Simulation summary

Within r²SCAN, PuGeON in Pmmn is found to have a magnetisation of 0.95 T and a spin polarisation at Fermi level of 95 %.